DFT results

DFT (PBE) run on monoclinic HfTiO₄ (hafnium titanate) (space group Pc, No. 7), uniaxially strained by -0.5% along [100] finished: elastic strain energy = 0.257 meV per atom, axial stress under uniaxial loading (tensile positive) = -1.285 GPa
DFT-LDA run on trigonal Zn₂SSe (space group P3m1, No. 156), +1.5% (0001) biaxial strain finished: elastic strain energy = 3.896 meV per atom, mean in-plane stress (negative in compression) = 2.211 GPa
GFN1-xTB (tight binding) run on hexagonal W₃MoSe₈ (space group P-6m2, No. 187), uniaxially strained by +0.75% along [1-100] finished: elastic strain energy = 0.531 meV per atom, axial stress under uniaxial loading (tensile positive) = 1.175 GPa
DFT-LDA run on rhombohedral InGaSe₂ (space group R3m, No. 160), uniaxially strained by +1.2% along [11-20] finished: elastic strain energy = 0.828 meV per atom, axial stress under uniaxial loading (tensile positive) = 0.844 GPa
MACE-MPA-0 (machine-learned potential) run on monoclinic Ga₆PNAs₃Sb (space group Cm, No. 8), +1% (010) biaxial strain finished: elastic strain energy = 1.699 meV per atom, mean in-plane stress (negative in compression) = 1.226 GPa
MACE-MPA-0 (machine-learned potential) run on rhombohedral MnFe₂Co (space group R-3m, No. 166), uniaxially strained by -2% along [11-20] finished: elastic strain energy = 1.462 meV per atom, axial stress under uniaxial loading (tensile positive) = -2.602 GPa
DFT (PBEsol) run on rhombohedral InGa₂AlSe₆ (space group R3, No. 146), (0001) biaxial strain, ε∥ = +2.4%, ε⊥ = 0 finished: elastic strain energy = 13.28 meV per atom, mean in-plane stress (negative in compression) = 3.902 GPa
PET-OMat-S (machine-learned potential) run on tetragonal HfTiSi₂O₈ (space group I-4m2, No. 119), -1.2% (001) biaxial strain finished: elastic strain energy = 3.326 meV per atom, mean in-plane stress (negative in compression) = -4.410 GPa